Simulation summary

- non-crystalline In-Ga oxide of metal composition In:Ga = 2:1, In atom (with a share of the trapped electrons; neighbours O at 2.17, 2.19, 2.24 and 2.30 Å; nearest metal In at 2.86 Å; 5.88 Å from the defect) at interstitial H (charge -1; as a hydroxyl; nearest metals In at 2.6 Å, In at 2.6 Å, In at 2.8 Å, In at 2.9 Å and In at 3.3 Å): r2SCAN meta-GGA (remark: such values missed their lab check, which had only other elements; a learned potential made the glass; metals trap two of the electrons, and in HSE06 such forms are almost never as stable as charge +1; the sign means little, as η is near 1) quadrupole coupling constant C_Q of ¹¹⁵In -227 MHz, quadrupole asymmetry parameter η 0.92
- protonolysis reaction SiH3N(CH3)2(g) + (CH3)2NNH2(g) → SiH3NHN(CH3)2(g) + HN(CH3)2(g): ωB97X-D3(BJ) change in entropy from reactants to products at 298 K and 1 bar -2.3 J/(mol K), ZPE correction to ΔH_rxn -0.7 kJ/mol
- amorphous In-Ga oxide (In:Ga = 1:2), O atom (bonded to 1 In and 2 Ga at 1.83 to 2.11 Å) (the higher in coupling of 2 such), defect-free, quenched sample 7: HSE06 on r2SCAN geometries (remark: such values missed their lab check; a learned potential made the glass) ¹⁷O quadrupolar coupling constant C_Q 5.72 MHz
- reaction Ir(C2H4)2(acac)* + O* → Ir(C2H4)2* + CH3C(O)2CHC(CH3)O* on Ir(100), acac: acetylacetonate: optB88-vdW//rev-vdW-DF2 (remark: this method puts whole depositions too far uphill; a bond is so stretched that an adsorbate may be little more than its pieces) reaction energy for separately adsorbed reactants and products -0.76 eV
- fluorinated (-111) facet of m-HfO2 (θ_F = 18.3 nm⁻²), N atom (bonded to H and 2 C, and to Hf of the surface) of intact adsorbed HNMe2, areal coverage of 0.76 per square nanometer: PBEsol ΔSCF on r2SCAN+rVV10 geometries (remark: its lab check passed, but had no case like this; the surface is metastable, as it has a lower form; a bond of the surface opens) EB(N 1s) (adsorbate-free surface E_vac = 0, calibrated to one experimental line) 406.19 eV
- RhSi (space group Pnma), Be migration by the vacancy mechanism, on Si's site, paired with a vacancy of Si, axes b < a < c: RPBE on r2SCAN geometries (remark: the same calculation in r2SCAN missed its lab check) activation energy of diffusion at a fixed vacancy concentration 0.68 eV
- (Mg, Ta) co-doped layered hexagonal GaN with 16.7% Mg and 8.33% Ta on the cation sites, layers held flat, zero stress, one Ga36Mg8Ta4N48 special quasirandom structure (SQS): GGA-PBEsol (remark: not checked against measurements) ΔE relative to wurtzite 300.4 meV per formula unit
- amorphous Ga2O3, O atom (bonded to 3 Ga; 3.69 Å from the defect) at an O vacancy (charge 0; the missing O was bonded to 3 Ga; nearest metals Ga at 1.5 Å, Ga at 1.6 Å, Ga at 2.1 Å, Ga at 3.2 Å and Ga at 3.4 Å): LAK on r2SCAN geometries (remark: such values missed their lab check; a learned potential made the glass) ¹⁷O quadrupolar coupling constant C_Q 6.37 MHz
- PF3-precovered Ru(0001) (2.9 PF3 per nm²) with adsorbed (CH3)3CNH2, simulation cell of 1.02 nm² in the surface plane: rev-vdW-DF2 minimum adsorbate–surface N–Ru distance 2.24 Å, maximum C-C bond length within the adsorbate 1.54 Å, intramolecular C–N bond length of the adsorbed species 1.51 Å
- WOF4·(CH3)2NNH2 reactant complex preceding gas-phase protolysis to WO(CH3N(CH3)NH)F3 + HF, multiplicity: singlet: r2SCAN-D4//ωB97X-D3(BJ) (remark: not checked against measurements) relative enthalpy ΔH at 298 K (isolated reactants taken as zero) -105.3 kJ/mol
- amorphous indium gallium zinc oxide with an atomic ratio of In:Ga:Zn = 2:3:1, In atom (with a share of the trapped electrons; neighbours O at 2.13, 2.16, 2.41 and 2.50 Å; nearest metal In at 2.92 Å; 2.57 Å from the defect) at interstitial H (charge -1; as a hydroxyl; nearest metals Ga at 2.4 Å, Ga at 2.5 Å, In at 2.6 Å, Ga at 2.7 Å and In at 2.9 Å): r2SCAN meta-GGA (remark: such values missed their lab check, which had only other elements; a learned potential made the glass; it may ionize in a larger cell; metals trap two of the electrons, and in HSE06 such forms are almost never as stable as charge +1) quadrupole coupling constant C_Q of ¹¹⁵In 261 MHz, quadrupole asymmetry parameter η 0.78
- clean rutile SnO2(110), ordered monolayer of the amine C18H39N (R-NH2 → RNH2*, R = octadecyl), coverage 2.33 molecules nm⁻², 1 per surface cell: rev-vdW-DF2 (remark: not checked against measurements; sensitive to the slab's thickness) grafting energy per molecule from the vapour onto the ungrafted surface (favourable when negative) -3.41 eV, grafting energy per unit area from the vapour onto the ungrafted surface (negative = favourable) -8.0 eV/nm²
- amorphous Ir24Ta36N40, melt-quenched: GGA-PBEsol (remark: its elements have begun to separate, so it may depend on the cell's size; a learned potential made the glass) shortest Ir–Ir nearest-neighbor distance 2.49 Å, shortest Ir–Ta nearest-neighbor distance 2.42 Å, shortest Ir–N nearest-neighbor distance 1.94 Å, shortest Ta–Ta nearest-neighbor distance 2.80 Å, shortest Ta–N nearest-neighbor distance 1.88 Å, shortest N–N nearest-neighbor distance 2.35 Å
- In-site-doped InSb (F-43m) with 4.5×10²⁰ Ca atoms per cm³ (3.12% of that sublattice), without spin-orbit coupling, r2SCAN+rVV10 cell size and shape kept as before doping, periodically spaced neutral dopants: HSE06 on r2SCAN geometries (remark: this method missed its lab check) optical band gap widening 0.451 eV, optical effective mass of the valence-band holes 0.413 m₀, Drude plasma frequency 1.23 eV
- second intermediate in the aqueous cleavage of the Si-Si bond of SiF2-Si on an edge of a ten-atom cage cut from silicon and capped with H, as on a (100) face (a cluster model of silicon) by HF2⁻ with NH4⁺, 3 further explicit waters, etchant at 1 mol/L, its parts already together, associative path; at this point: with the bond broken and a new group on the center: ωB97M-V/SMD//B3LYP-D4 net atomic charge of the silicon centre from intrinsic atomic orbitals 1.69 e, net atomic charge of the leaving Si from IAO population analysis -0.41 e
- α-In2Se3-type monolayer Ga2Se2Te (Se-Ga-Se-Ga-Te, bottom to top), reversed polarity, variable cell, referenced to the polar form with the fourfold metal below: GGA-PBEsol (remark: not checked against measurements; rough, as the gap is nearly or fully closed; the gap closes away from the polar form, so it's sensitive to the k-mesh) energy difference ΔE with respect to the polar phase 27.40 meV per 5-atom cell
- S diffusion along the Σ11 (113)[1-10] symmetric tilt grain boundary in fcc Ag: GGA-PBEsol (remark: the same calculation in r2SCAN missed its lab check) Em of the S–vacancy complex on Ag sites, ∥ [1-10] 0.54 eV, Em of the S–vacancy complex on Ag sites, ∥ [33-2] 0.79 eV, migration energy of the S interstitial or interstitialcy along [1-10] 0.89 eV, migration energy of the S interstitial or interstitialcy along [33-2] 1.06 eV
- molybdenite (MoS2) (space group No. 194), hydrogen in an interstitial position, net magnetization 1 μB (q = 0), 0 μB (q = -1): HSE06 hybrid DFT (remark: such values missed their lab check) emission bandwidth at 0 K for hole capture by a center of charge -1 0.10 eV
- non-crystalline Ga-Zn oxide of metal composition Ga:Zn = 1:1, Ga atom (bonded to 4 O; 2.98 Å from the defect) at interstitial H (charge -1; as H on metal; nearest metals Zn at 1.6 Å, Ga at 1.8 Å, Zn at 2.4 Å, Ga at 3.0 Å and Zn at 3.1 Å): LAK on r2SCAN geometries (remark: such values missed their lab check; a learned potential made the glass; usually not the lowest form at this charge) ⁷¹Ga quadrupole coupling C_Q (eQV_zz/h) 13.3 MHz
- Co (space group P63/mmc), (30-31) surface, unreconstructed, terrace ending in a close pair of planes, vicinal to (10-10), lowest-energy edge termination in PBEsol, whose least coordinated atom is Co with 8 neighbours: LDA on rescaled PBEsol geometries (remark: not checked against measurements) surface energy γ 3.09 J/m²; vs lab value: Co (Fm-3m): mean surface energy 1.95 J/m² (solid at melting point)
- hydroxylated (0001) surface of hexagonal La2O3 with 10.0 OH groups per nm², O atom (in C6H19N3OTa; bonded to H and Ta, and to 2 La of the surface; donating an H bond to O) of the adsorbed product of the step O-Ta(NMe2)4* + H2O → O-Ta(NMe2)3(OH)* + HNMe2 (earlier: Ta(NMe2)5 binds at O-H and loses NMe2 as HNMe2), areal coverage of 0.83 per square nanometer: r2SCAN on r2SCAN+rVV10 geometries (remark: one of several forms of this termination; the surface is metastable, as it has a lower form; the product may have lower forms) ground-state Bader charge of O -1.33 e
- amorphous indium gallium zinc oxide with an atomic ratio of In:Ga:Zn = 3:2:1, O atom (bonded to 2 In and 2 Zn; 3.96 Å from the defect) at interstitial H (charge -1; as a hydroxyl; nearest metals Ga at 2.4 Å, Ga at 2.5 Å, In at 2.6 Å, In at 2.9 Å and Ga at 3.3 Å): HSE06 on r2SCAN geometries (remark: such values missed their lab check; a learned potential made the glass; metals trap two of the electrons, and in HSE06 such forms are almost never as stable as charge +1; the sign means little, as η is near 1) ¹⁷O quadrupolar coupling constant C_Q 2.40 MHz
- InAl3P4 (space group P-43m), interstitial Na, an ordered alloy, with the pure elements as reservoirs: r2SCAN with HSE06 band edges (remark: a lower state may be missing; not checked against measurements) energy of defect formation with the Fermi level at the gap centre 0.80 eV, preferred defect charge q with the electron chemical potential at mid-gap 1 e
- (Zn, Hf)-codoped w-AlN with Zn on 8.33% and Hf on 8.33% of cation sites, +3% biaxially strained (0001) film, disorder represented by a single Al40Zn4Hf4N48 SQS, concerted polarization flip through the flat-layered hexagonal structure: HSE06 on r2SCAN+rVV10 geometries calculated band gap (at the transition state) 3.39 eV
- alpha-Al2O3, defect pair of carbon incorporated on the oxygen sublattice and nitrogen incorporated on the oxygen sublattice, charge +1, C1 symmetry, local vibrational mode: the only one, mainly a stretch of N-C: r2SCAN meta-GGA (remark: the ground state's spin is unsure) fractional contribution of the defect's carbon atom to the kinetic energy of the mode 0.57, fractional contribution of the defect's nitrogen atom to the kinetic energy of the mode 0.42, vibration angle of the defect's C atom with respect to the c-axis 36 degrees
- reactant complex of the gas-phase reaction HfCp2Cl2 + cyclo[OSiH2OSiH2] → Hf(OSiH2OSiH2(cyclo[CHCHCHCHCH]))CpCl2, singlet; second reactant: a molecular model of a siloxane ring of two Si; surface modeled: silica: PW6B95-D3(BJ)//ωB97X-D3(BJ) (remark: not checked against measurements) relative enthalpy ΔH at 298 K (isolated reactants taken as zero) -58.3 kJ/mol
- reaction Al(hfac)Cl2* → Al(hfac)Cl* + Cl* on Al/Cu-terminated θ-CuAl2(101), hfac: hexafluoroacetylacetonate: optB88-vdW//rev-vdW-DF2 (remark: the same calculation in rev-vdW-DF2 missed its lab check; the surface itself rearranges; an earlier saddle may be higher) activation barrier relative to the adsorbed reactant 0.32 eV
- hexagonal GaN, defect pair of manganese incorporated on the gallium sublattice and fluorine in an interstitial position, charge +1, spin 1, about Cs symmetry, nucleus: N with 1 Mn at 1.91 Å and 3 Ga at 1.94 to 2.06 Å, 1.91 Å from the atom with the most spin: r2SCAN on HSE06 geometries (remark: may be spin-contaminated; in a test radical the isotropic part was over 25% off the all-electron value) isotropic part of the nitrogen-14 hyperfine tensor -2.91 MHz, dipolar hyperfine coupling T of ¹⁴N (A∥ = A_iso + 2T) -2.99 MHz
- wurtzite AlN (space group P63mc), Li on Al's site next to a vacancy of N, charge +2, spin 1/2, about Cs symmetry, nucleus: Al with 4 N at 1.86 to 1.90 Å, 1.9 Å from the atom with the most spin, mean of 2 alike: DD-PBE0 on HSE06 geometries (remark: the isotropic part lacks core polarization) ²⁷Al isotropic hyperfine coupling constant -25.9 MHz, ²⁷Al dipolar hyperfine coupling b (A∥ = a_iso + 2b) 1.04 MHz
- acid (H3O⁺) hydrolysis of the Ti–O bond of the Ti silicate cluster model Ti(OH)3–OSi(OH)3 in water, 3 additional explicit water molecules, 1 M etchant, hydrolysis: ωB97M-V/SMD//B3LYP-D4 (remark: this method missed its lab check; includes the metal's uptake of water; the metal may hold too few waters; forms with a further bridge, which can be much lower, were left out) electronic energy of the entrance-channel complex relative to the separated-reactant asymptote -97.6 kJ/mol, ΔE‡ for Ti–O cleavage relative to separated reactants -60.0 kJ/mol, product complex (PC) electronic energy relative to infinitely separated reactants -71.8 kJ/mol
- (2,4-dimethylpentadienyl)(ethylcyclopentadienyl)ruthenium adsorbed on bare β-Mo2N(001), undissociated, 0.69 molecules/nm²: r2SCAN+rVV10 (remark: partly dissociated, with a bond stretched by over 18%; the surface is metastable, as it has a lower form) Bader charge on the adsorbate (net, positive for electron loss) -1.66 e, adsorption-induced work function change -0.46 eV
- La-doped zinc-blende Zn0.67Mg0.33O (12.5% of cation sites) with 6.25% compensating cation vacancies, zero stress, one Zn23Mg16La6O48 special quasirandom structure (SQS): HSE06 on r2SCAN+rVV10 geometries (remark: this method missed its lab check) calculated band gap (counting any defect levels) 3.53 eV